{"formula": "ZrIr3 in contact with SiGe(100)", "xc": "r²SCAN", "interfacial energy per unit area (γ_int) [J/m^2]": 0.25}
{"formula": "Ti2AlN in contact with SiGe(110)", "xc": "r²SCAN", "interfacial energy per unit area (γ_int) [J/m^2]": -0.11}
{"formula": "Nb3Os in contact with CdS(000-1)", "xc": "r²SCAN", "interfacial energy per unit area (γ_int) [J/m^2]": 0.17}
{"formula": "ErGa2 in contact with ZnO(000-1)", "xc": "r²SCAN", "interfacial energy per unit area (γ_int) [J/m^2]": -3.54}
{"formula": "ScCo on GaSb(001)", "xc": "r²SCAN", "interfacial energy per unit area (γ_int) [J/m^2]": 0.24}
{"formula": "Y3Si5 in contact with Si(111), with Pd segregated at the interface", "xc": "r²SCAN", "interfacial energy per unit area (γ_int) [J/m^2]": -0.10}
{"formula": "Pt3Ga on AlGaN2(000-1)", "xc": "r²SCAN", "interfacial energy per unit area (γ_int) [J/m^2]": 1.26}
{"formula": "TiGe2 in contact with GaN(000-1)", "xc": "r²SCAN", "interfacial energy per unit area (γ_int) [J/m^2]": 1.50}
{"formula": "C49-TiSi2 in contact with Si(111), with Ga segregated at the interface", "xc": "r²SCAN", "interfacial energy per unit area (γ_int) [J/m^2]": 1.30}
{"formula": "Ca on CdSe(000-1)", "xc": "r²SCAN", "interfacial energy per unit area (γ_int) [J/m^2]": -3.99}
{"formula": "Zr5Pb3 in contact with GaN(000-1)", "xc": "r²SCAN", "interfacial energy per unit area (γ_int) [J/m^2]": 0.23}
{"formula": "ScAs on GaN(000-1)", "xc": "r²SCAN", "interfacial energy per unit area (γ_int) [J/m^2]": 1.31}
{"formula": "PdPb2 in contact with 4H-SiC(0001)", "xc": "r²SCAN", "interfacial energy per unit area (γ_int) [J/m^2]": 1.50}
{"formula": "ScB2 on α-Ga2O3(0001)", "xc": "r²SCAN", "interfacial energy per unit area (γ_int) [J/m^2]": -3.12}
{"formula": "Sm on AlGaN2(0001)", "xc": "r²SCAN", "interfacial energy per unit area (γ_int) [J/m^2]": -0.87}
{"formula": "YGe on 3C-SiC(001)", "xc": "r²SCAN", "interfacial energy per unit area (γ_int) [J/m^2]": 1.44}
{"formula": "Mg in contact with Ge(111)", "xc": "r²SCAN", "interfacial energy per unit area (γ_int) [J/m^2]": 0.15}
{"formula": "NbNi3 in contact with CdZnTe2(001)", "xc": "r²SCAN", "interfacial energy per unit area (γ_int) [J/m^2]": 1.15}
{"formula": "Ti3Cu4 in contact with H-terminated diamond(111)", "xc": "r²SCAN", "interfacial energy per unit area (γ_int) [J/m^2]": 0.88}
{"formula": "TiB2 on BP(110)", "xc": "r²SCAN", "interfacial energy per unit area (γ_int) [J/m^2]": 3.23}
{"formula": "Li in contact with GaN(000-1)", "xc": "r²SCAN", "interfacial energy per unit area (γ_int) [J/m^2]": 0.02}
{"formula": "Zr3Co in contact with SiGe(110)", "xc": "r²SCAN", "interfacial energy per unit area (γ_int) [J/m^2]": -0.68}
{"formula": "WGe2 in contact with β-Ga2O3(100)", "xc": "r²SCAN", "interfacial energy per unit area (γ_int) [J/m^2]": 1.91}
{"formula": "NbCr2 in contact with ZnO(10-10)", "xc": "r²SCAN", "interfacial energy per unit area (γ_int) [J/m^2]": -0.07}